We ran r2SCAN on (100) cleavage through a layer of substitutional Cd on Mo sites in molybdenum (Im-3m, cubic) (2.52 Cd per nm² or 1 per 4 primitive cells of the plane, neutral cell, cut between atomic planes 1.58 Å apart) (remark: not checked against measurements; r2SCAN probably overstates the clean faces' magnetism) and found that its change in rigid work of separation per Cd atom relative to the pure crystal is -2.99 eV, its critical cleavage stress σ_c for rigid separation is 36.8 GPa and its relative change in peak traction with respect to the pure crystal is -14.1 %.
We ran r2SCAN on (111) cleavage through a layer of substitutional Cd on Rh sites in rhodium (Fm-3m, cubic) (4.0 Cd per nm² or 1 per 4 primitive cells of the plane, neutral cell, cut between atomic planes 2.19 Å apart) (remark: not checked against measurements; r2SCAN probably overstates the clean faces' magnetism) and found that its change in rigid work of separation per Cd atom relative to the pure crystal is -0.80 eV, its critical cleavage stress σ_c for rigid separation is 30.3 GPa and its relative change in peak traction with respect to the pure crystal is -12.2 %.